crystal & functional & remark & bond dissociation energy at 0 K [eV] \\
\hline
the gas-phase dissociation GeH3 → GeH2 + H & CCSD(T)//ωB97X-D3(BJ) & not checked against measurements & 2.44 \\